Simulation summary

r2SCAN+rVV10 run on orthorhombic CsNa₅Sb₂ in Immm, No. 71 finished: m_e* = 0.17 m₀
r²SCAN run on triclinic Mg₄ZnIn₅ in P1̄, No. 2 finished: formation enthalpy = -0.08 eV atom⁻¹
r2SCAN shifted to the HSE06 gap run on Pm3AuO6 in P-1 finished: n(589 nm) at 39° from the a axis = 2.01, index of refraction at 589 nm for light polarized 30° from the c-axis = 2.21, index of refraction at 17° to the b-axis for a wavelength of 589 nm = 2.30
r²SCAN run on Ta11Nb in Cmmm finished: Fermi-level density of states g(E_F) in the presence of SOC = 1.28 per eV per atom, cohesive energy including spin-orbit coupling = 7.42 eV atom⁻¹
r²SCAN run on rhombohedral La₃Zn₂Sb₃O₁₄ in R3̄m, No. 166 finished: Sb 5s orbital occupancy per atom = 0.7, band center ε_5s − E_VBM of occupied Sb states = -7.95 eV, Sb 5p orbital occupancy per atom = 1.1, band center ε_5p − E_VBM of occupied Sb states = -4.60 eV, O 2p orbital occupancy per atom = 5.0, band center ε_2p − E_VBM of occupied O states = -2.19 eV
HSE06 run on monoclinic Pb₄SiO₄Br₄ in P2₁/c, No. 14 finished: calculated E_g (direct) = 4.06 eV, calculated fundamental gap including spin–orbit effects = 3.41 eV, calculated E_g^dir (with SOC) = 3.43 eV
r²SCAN run on hexagonal Sc₃Mo₂Si₃ in P6₃/mcm, No. 193 finished: number of interstitial electrons per formula unit = 0.18
r²SCAN run on tetragonal SrYAu in P4/nmm, No. 129 finished: volume-specific absorption cross-section σ_abs/V of a small sphere in H₂O (400–700 nm) = 29 μm²/μm³, volume-specific absorption cross-section σ_abs/V of a small sphere in H₂O (700–1350 nm) = 7.4 μm²/μm³
r2SCAN+rVV10 run on HTeO3 in Pna21 finished: atomic volume = 11.4 Å³ per atom
r²SCAN run on K2BaPu2O7 in I4/mmm finished: electron density-of-states effective mass = 5.8 m₀, CB effective density of states at room temperature = 3.5e+20 cm⁻³, energy separation to the next conduction band of the same spin = 0.23 eV, hole effective mass = 3.4 m₀, m_h* (DOS) = 4.9 m₀, N_V (300 K) = 2.8e+20 cm⁻³
r2SCAN+rVV10 run on trigonal KGaAl₂I₈ in P3̄, No. 147 finished: I 5p orbital occupancy per atom = 5.3, band center ε_5p − E_VBM of occupied I states = -1.99 eV
r²SCAN run on Zr3CoAu in C2/m finished: R(450 nm) = 53 %, R(550 nm) = 60 %, R(633 nm) = 61 %, R(650 nm) = 62 %
r²SCAN run on tetragonal ScAl₂Sn in I4/mmm, No. 139 finished: elastic stiffness constant C11 = 154 GPa, elastic stiffness constant C12 = 75.1 GPa, elastic stiffness constant C13 = 36.9 GPa, elastic stiffness constant C33 = 154 GPa, elastic stiffness constant C44 = 61.2 GPa, elastic stiffness constant C66 = 97.0 GPa
r²SCAN run on monoclinic Sc₂PtSn in P2₁/m, No. 11 finished: nearest-neighbour Sc–Pt distance = 2.76 Å, nearest-neighbour Pt–Sn distance = 2.87 Å
r2SCAN+U run on monoclinic Mn₂O(PO₄) in C2/c, No. 15 finished: bulk modulus B = 137 GPa
r2SCAN+U run on tetragonal YMg₃₀CrO₃₂ in P4/mmm, No. 123 finished: atomic volume = 9.6 Å³ per atom
r²SCAN run on monoclinic CuAu₂Zn₈ in C2/m, No. 12 finished: R(450 nm) = 64 %, R(550 nm) = 66 %, R(633 nm) = 76 %, R(650 nm) = 78 %
r²SCAN run on Cu2B2SeS3 in C2 finished: atomic volume = 14.7 Å³ per atom
r²SCAN run on Hf₃InC₂ MAX phase finished: bare intraband plasma frequency ħω_p = 3.74 eV, lowest of the three principal unscreened plasma energies = 1.85 eV, lowest plasmon excitation energy = 15.79 eV, total solar absorptance of an opaque surface = 49 %, visible light transmission (VLT) through a 10 nm film = 26 %, width of the photon-energy range with hyperbolic dispersion = 0.00 eV
r²SCAN run on monoclinic Sc₆GeAs₂Te₃ in C2/m, No. 12 finished: formation enthalpy = -1.41 eV atom⁻¹
r2SCAN+rVV10 run on La4Sb2N2Se in C2/m finished: average QTAIM charge of La = 1.74 e, average QTAIM charge of Sb = -1.14 e, average QTAIM charge of N = -1.67 e, average QTAIM charge of Se = -1.35 e
r²SCAN run on hexagonal Ti₆RhGe₂ in P6̄2m, No. 189 finished: rhodium electric field gradient (V_zz) = 19.5 ×10²¹ V/m², asymmetry parameter of the electric field gradient at Rh = 0.00, germanium electric field gradient (V_zz) = 10.3 ×10²¹ V/m², asymmetry parameter of the electric field gradient at Ge = 0.02, Ge quadrupolar coupling constant C_Q (absolute value) = 48.9 MHz, max. NQR freq. (Ge) = 8.15 MHz
r2SCAN+U run on monoclinic Cs₂Fe(CO₃)₂ in C2/m, No. 12 finished: carbon electric field gradient (V_zz) = 2.79 ×10²¹ V/m², asymmetry parameter of the electric field gradient at C = 0.10
r²SCAN run on YSc2Ru in Cmcm finished: resistivity–mean free path product along the worst axis = 37.5 ×10⁻¹⁶ Ω m², spin polarization of the current = 20 %
r²SCAN run on tetragonal Ca₂Ag₃GaAl₄ in P4̄m2, No. 115 finished: Al 3p orbital occupancy per atom = 2.6, normalized first moment of the occupied Al 3p projected density of states about E_F = -2.70 eV
r²SCAN run on orthorhombic Ca₆AgGa₅ in Cmmm, No. 65 finished: bare intraband plasma frequency ħω_p = 5.11 eV, lowest of the three principal unscreened plasma energies = 4.87 eV, lowest plasmon excitation energy = 11.30 eV, LSPR quality factor −ε′/ε″ (λ = 633 nm) = 0.83, total solar absorptance of an opaque surface = 31 %, visible light transmission (VLT) through a 10 nm film = 40 %
r2SCAN+rVV10 run on monoclinic C₆H₁₂N₂O₈ in P2₁/c, No. 14 finished: ⟨V_Bader⟩(C) = 5.9 Å^3, ⟨V_Bader⟩(H) = 3.3 Å^3, ⟨V_Bader⟩(O) = 16.6 Å^3, ⟨V_Bader⟩(N) = 12.7 Å^3
r²SCAN run on orthorhombic La₅In₂Ge in Pbam, No. 55 finished: elastic stiffness constant C44 = 27.9 GPa, elastic stiffness constant C55 = 27.6 GPa, elastic stiffness constant C66 = 14.9 GPa
r²SCAN run on monoclinic Ag₄InGa in C2/m, No. 12 finished: gallium electric field gradient (V_zz) = 6.18 ×10²¹ V/m², asymmetry parameter of the electric field gradient at Ga = 0.30, Ga quadrupolar coupling constant C_Q (absolute value) = 25.6 MHz, max. NQR freq. (Ga) = 13.0 MHz
r2SCAN+SOC run on triclinic C₁₀H₁₁NO₂S in P1̄, No. 2 finished: valence-band spin splitting = 0.00 meV, spin-splitting parameter α of the valence band = 0.00 eV Å, energy separation of the spin-split conduction bands = 0.00 meV, linear spin-splitting coefficient of the conduction band = 0.00 eV Å
r²SCAN run on Y2MgIn9 in P4/mmm finished: atomic volume = 24.4 Å³ per atom
r²SCAN run on Ag5(PO4)Se in P4/nmm finished: ΔE(VB1–VB2) = 0.00 eV